r2SCAN meta-GGA gives the iron cobalt germanide Fe$_3$Co$_4$Ge$_2$ in P-3m1 a maximum local magnetic moment of 3.06 μ_B, a μ_0M_s of 1.62 T, an absolute value of the spin polarization at E$_F$ of 41 % and a min(E$_{non}$-FM) − E$_{FM}$ of 104 meV per magnetic atom.
r2SCAN meta-GGA gives schreibersite (Fe$_3$P) a maximum local magnetic moment of 2.66 μ_B, a μ_0M_s of 1.79 T, an absolute value of the spin polarization at E$_F$ of 36 % and a min(E$_{non}$-FM) − E$_{FM}$ of 49 meV per magnetic atom. In the lab, it shows an ordered moment of 1.84 μB (Fe3P type, for Fe, Fe(II) site, neutron diffraction) and a saturation magnetisation of 1.19 T (tetragonal, 293 K).
r2SCAN meta-GGA gives intermetallic Fe$_{13}$Pt$_3$ in Amm2 a maximum local magnetic moment of 3.03 μ_B, a μ_0M_s of 2.21 T, an absolute value of the spin polarization at E$_F$ of 50 % and a min(E$_{non}$-FM) − E$_{FM}$ of 87 meV per magnetic atom.
HSE06 hybrid DFT gives LiFeGeO$_4$ in R3 (remark: the magnetic order is undecided) a maximum local magnetic moment of 3.85 μ_B, a μ_0M_s of 0.00 T and a min(E$_{non}$-FM) − E$_{FM}$ of -5 meV per magnetic atom.
r2SCAN meta-GGA gives the chromium vanadium oxide Cr$_2$VO$_6$ in P4$_2$/mnm a maximum local magnetic moment of 2.01 μ_B, a μ_0M_s of 0.68 T, an absolute value of the spin polarization at E$_F$ of 100 % and a min(E$_{non}$-FM) − E$_{FM}$ of 51 meV per magnetic atom.
r2SCAN meta-GGA predicts that the chromium tantalum oxide CrTaO$_4$ in I4$_1$md has a maximum local magnetic moment of 2.40 μ_B, a μ_0M_s of 0.00 T and a min(E$_{non}$-FM) − E$_{FM}$ of -3 meV per magnetic atom.
r²SCAN+U gives the magnesium vanadium oxide Mg$_6$VO$_8$ in Fm-3m (remark: the magnetic order is undecided) a maximum local magnetic moment of 0.80 μ_B, a μ_0M_s of 0.08 T and a min(E$_{non}$-FM) − E$_{FM}$ of 0.0 meV per magnetic atom.
r²SCAN+U+rVV10 predicts that A-site-ordered perovskite Fe₄Cu₃NdO₁₂ (remark: 4f moments left out) has a maximum local magnetic moment of 3.90 μ_B, a μ_0M_s of 0.00 T and a min(E$_{non}$-FM) − E$_{FM}$ of -195 meV per magnetic atom.
r²SCAN+U gives MgV6O5F19 in P1 a maximum local magnetic moment of 0.73 μ_B, a μ_0M_s of 0.00 T and a min(E$_{non}$-FM) − E$_{FM}$ of -4 meV per magnetic atom.
r2SCAN meta-GGA gives the cadmium chromium telluride CdCr$_2$Te$_4$ in Fd-3m a maximum local magnetic moment of 3.18 μ_B, a μ_0M_s of 0.35 T and a min(E$_{non}$-FM) − E$_{FM}$ of 18 meV per magnetic atom.
r2SCAN meta-GGA predicts that Ti6PtGa in Pm-3 (remark: the magnetic order is undecided) has a maximum local magnetic moment of 0.08 μ_B, a μ_0M_s of 0.06 T, an absolute value of the spin polarization at E$_F$ of 2 % and a min(E$_{non}$-FM) − E$_{FM}$ of 0.0 meV per magnetic atom.
r2SCAN meta-GGA gives the scandium iron silicide ScFeSi$_2$ in Cmce (remark: the magnetic order is undecided) a maximum local magnetic moment of 1.84 μ_B, a μ_0M_s of 0.01 T, an absolute value of the spin polarization at E$_F$ of 11 % and a min(E$_{non}$-FM) − E$_{FM}$ of -11 meV per magnetic atom.
r2SCAN meta-GGA predicts that intermetallic Fe$_5$Co$_{24}$ in I-43m has a maximum local magnetic moment of 3.14 μ_B, a μ_0M_s of 2.11 T, an absolute value of the spin polarization at E$_F$ of 73 % and a min(E$_{non}$-FM) − E$_{FM}$ of 41.2 meV per magnetic atom.
r2SCAN meta-GGA predicts that Cu2MnGeTe4 in I-42m has a maximum local magnetic moment of 4.34 μ_B, a μ_0M_s of 0.00 T and a min(E$_{non}$-FM) − E$_{FM}$ of -13 meV per magnetic atom.
r²SCAN+U gives the calcium vanadium oxide Ca$_5$V$_3$O$_{12}$ in P2$_1$2$_1$2$_1$ (remark: the magnetic order is undecided) a maximum local magnetic moment of 0.70 μ_B, a μ_0M_s of 0.00 T and a min(E$_{non}$-FM) − E$_{FM}$ of 0.0 meV per magnetic atom.
r2SCAN meta-GGA predicts that Cu$_2$Al$_6$O$_5$(BO$_3$)$_4$ in Cm has a maximum local magnetic moment of 0.69 μ_B, a μ_0M_s of 0.00 T and a min(E$_{non}$-FM) − E$_{FM}$ of -3 meV per magnetic atom.